First-principles data

Mg3B5C in Amm2, +2.4% biaxial strain in the (010) plane
functional: DFT-PBE
a-axis lattice constant: 3.600 Å
length of lattice vector b: 2.990 Å
unit-cell edge length c: 16.07 Å
volumetric mass density: 2.669 g cm⁻³
mean distance to the closest neighbouring atom: 1.982 Å
shortest B–neighbor distance in the first coordination shell: 1.686 Å